DFT results

Within rVV10, Sn3ZnO4 (Amm2) (remark: without LO-TO splitting) is found to have a highest-frequency Γ mode without LO–TO splitting of 482 cm-1.

BaMgAg2 (R-3m) was studied in PBEsol (remark: without LO-TO splitting), where its highest-frequency Γ mode without LO–TO splitting equals 240 cm-1.

antiperovskite Sr3SnO (-1.6% strain applied along the [001] axis) was studied in AM05 (remark: without LO-TO splitting), where its highest-frequency Γ mode without LO–TO splitting equals 270 cm-1.

Within PET-OMat-S (machine-learned potential), Ta2V2WMo (P4mm) (remark: without LO-TO splitting) is found to have a highest-frequency Γ mode without LO–TO splitting of 278 cm-1.

MgZn2O3 (I4/mmm) (+1.6% (001) biaxial strain) was studied in PBEsol (remark: without LO-TO splitting), where its highest-frequency Γ mode without LO–TO splitting equals 525 cm-1.

Cd4SeTe3 (P3m1) was studied in PBEsol (remark: without LO-TO splitting), where its highest-frequency Γ mode without LO–TO splitting equals 182 cm-1.

Ta4FeCo (I422) (under +1.5% shear between [110] and [001]) was studied in SevenNet-0 (machine-learned potential) (remark: without LO-TO splitting), where its highest-frequency Γ mode without LO–TO splitting equals 239 cm-1.

B19 MoPt was studied in PBEsol (remark: without LO-TO splitting), where its highest-frequency Γ mode without LO–TO splitting equals 227 cm-1.

Rb2In2PbSn (P4mm) (under +5.4% shear between [001] and [110]) was studied in MACE-MPA-0 (machine-learned potential) (remark: without LO-TO splitting), where its highest-frequency Γ mode without LO–TO splitting equals 109 cm-1.

Within PET-OMat-S (machine-learned potential), Cs4Cu3Ag (Pmm2) (+2% (001) biaxial strain, out-of-plane dimension fixed) (remark: without LO-TO splitting) is found to have a highest-frequency Γ mode without LO–TO splitting of 168 cm-1.

D1a WNi4 (-2% strain applied along the [100] axis) was studied in r2SCAN (remark: without LO-TO splitting), where its highest-frequency Γ mode without LO–TO splitting equals 274 cm-1.

Within SevenNet-0 (machine-learned potential), MgBi2HfO6 (R3) (+1.5% shear strain between [11-20] and [0001]) (remark: without LO-TO splitting) is found to have a highest-frequency Γ mode without LO–TO splitting of 658 cm-1.